DFT results

formula, space group, case, functional, remark, result
W3Cr2, "P4/mmm, #123", "(110) slab, 8.6 Å thick", hybrid DFT (HSE06), -, density of states within about 0.2 eV of the Fermi level 0.635 states/eV per atom
Pd2Al, "I4/mmm, #139", "(100) slab, 13.2 Å thick", DFT (r2SCAN), doubtful, density of states within about 0.2 eV of the Fermi level 0.374 states/eV per atom
MgY5Sc4, "P4/mmm, #123", "(110) slab, 4.9 Å thick", hybrid DFT (HSE06), -, work function 2.6 eV
ZrTiAs, I4/mmm, "(100) surface, 5.6 Å film", DFT (r2SCAN), -, mean distance to the nearest neighbour 2.708 Å; distance between the film's outermost nuclei 4.065 Å; shortest distance between two atoms 2.651 Å
Mn6Co5Pt, "Immm, #71", "neutral vacant manganese site (next to 7 Co, 6 Mn and 1 Pt), 24-atom host supercell", DFT-PBEsol, -, mean outward shift of the defect site's first shell of neighbours -0.010 Å; largest shift of a host atom 0.054 Å
TaAu4, "I4/mmm, #139", -, HSE12s, -, density of states within about 0.2 eV of the Fermi level 0.381 states/eV per atom
La5CoIn, "P4/mmm, #123", -, WC, -, calculated band gap 0.0 eV
SrIn5, "Cmmm, #65", "(100) slab, 7.0 Å thick", DFT (r2SCAN), -, work function 3.5 eV